ordered Hf₀.₅Zr₀.₅O₂ (space group Pc), hydrogen interstitial next to substitutional tungsten on the hafnium site, polar o-phase, Hf/Zr on alternating (001) planes, q = -1, defect point group C1 by PBEsol at r2SCAN's lattice → d(H–W) at the defect 1.721 Å